MACE-MPA-0 (machine-learned potential) predicts that CsRb₃Sc₄S₈ (R3m) has a Voigt–Reuss–Hill shear modulus of 25.30 GPa, an E_VRH of 63.93 GPa, an elastic stiffness constant C11 of 79.56 GPa, an elastic stiffness constant C12 of 29.02 GPa, an elastic stiffness constant C13 of 21.22 GPa and an elastic stiffness constant C33 of 104.3 GPa.

PET-OMat-S (machine-learned potential) predicts that Pt2ZnGa2 (P4/mbm) has a lowest Γ-point phonon frequency excluding acoustic modes (imaginary reported as negative) of 54.12 cm-1.

HSE06 predicts that In substituting for Ir in Sc2IrAg (P4/mmm) (1 in 8) has a substitutional energy of 1.14 eV.

LDA gives Ca4Mg2Pd5AuAs8 (P-42m) (far pair) a mean density of states in a window of roughly ±0.4 eV centred on EF of 0.348 states/eV per atom.

r²SCAN+D3(BJ) gives a 2D slab of Li₂RuBr₆ (P-31m) (1 layer) (remark: doubtful: the run may have ended in a false, metastable or unconverged electronic or spin state) a vacuum work function of 6.47 eV.

WC predicts that the point defect Nb_Cr in CrAuSe₄ (P2/m) (1 in 4) (remark: doubtful: the moment doesn't fit the electron count, so bands are partly filled on this k-mesh) has a total spin magnetic moment of the cell of 2.47 μ_B and a maximum atom-resolved spin moment of 3.058 μ_B.

vdW-DF-cx predicts that the point defect Va_Sb× in Ti₄AuSbN₂ (P-6m2) (32-atom cell, from the pure elements) (remark: doubtful: it includes the strain energy of another functional's geometry) has an E_f of 0.77 eV.

r2SCAN predicts that the point defect Va_O× in Hf₄O (Pm-3m) (40-atom cell) has a mean density of states in a window of roughly ±0.4 eV centred on EF of 0.736 states/eV per atom.

r²SCAN+rVV10 gives Cr substituting for Hg in zinc-blende HgSe (F-43m) (1 in 16) a substitutional energy of -0.16 eV.

r2SCAN predicts that a PbSnPo₂(11-20) slab (R-3m) (4.6 Å film) has an average nearest-neighbor distance ⟨dNN⟩ of 3.058 angstrom, a slab thickness d between the centres of the outermost atoms of 2.541 angstrom and a minimum atomic pair distance r_min of 3.033 angstrom.

r²SCAN+SOC gives Ba₂SnGe (P2₁/m) a mean density of states in a window of roughly ±0.4 eV centred on EF of 0.454 states/eV per atom.

PBEsol predicts that a SrPt₂GaAl(100) slab (I-4m2) (6.3 Å film) has a specific surface energy of 1.15 J/m^2.

PBEsol gives Pd₂NiAu (R-3m) a polycrystalline longitudinal elastic wave velocity vl of 4.494 km s⁻¹, a vt (polycrystal) of 2.089 km s⁻¹ and a Debye temperature ΘD from the average sound velocity of 288.4 K.

PBEsol+D3(BJ) predicts that the point defect S_As (site 2 of 2) in In₇As₂Sb₅ (P1) (1 in 4) (remark: doubtful: it includes the strain energy of another functional's geometry) has a substitutional energy of -0.44 eV.

PBEsol predicts that Mn₄AlC₂As (P-6m2) has a lattice parameter along the a axis of 2.908 angstrom, a unit-cell edge length c of 11.71 angstrom, a density of 6.697 g/cm³, an average nearest-neighbor distance ⟨dNN⟩ of 2.101 angstrom and a minimum atomic pair distance r_min of 1.939 angstrom.

r2SCAN predicts that La substituting for Ba in BaAu2O2 (Fddd) (1 in 6) has a substitutional energy of 0.34 eV.

PBEsol predicts that NiBiF₅ (C2/c) (remark: not the ground state) has a lattice parameter along the a axis of 9.122 angstrom, a length of lattice vector b of 6.622 angstrom and a unit-cell edge length c of 7.703 angstrom.

PBEsol gives LaCeCoNiN (Imma) a formation enthalpy of -0.57 eV per atom.

PBEsol predicts that FeCuAs2O6 (R3) has a maximum atom-resolved spin moment of 2.169 μ_B.

EAM (force field) gives a Ta₂Mo(110) slab (I4/mmm) (4.5 Å film) a specific surface energy of 2.05 J/m^2.

LDA predicts that Se substituting for S in Y6ZnTe3S2 (C2/m) (1 in 6) has a mean density of states in a window of roughly ±0.4 eV centred on EF of 0.447 states/eV per atom.

BEEF-vdW gives Ba₂ScSnO₆ (Fm-3m) a mean density of states in a window of roughly ±0.4 eV centred on EF of 0.732 states/eV per atom.

SOGGA predicts that an In₄P₃As(11-20) slab (P3m1) (6.3 Å film) has an ionisation energy of 5.37 eV.

HSE06 gives the point defect Si_Ge in Ag₂ZnGeTe₄ (I-4) (1 in 4) a substitutional energy of -0.09 eV.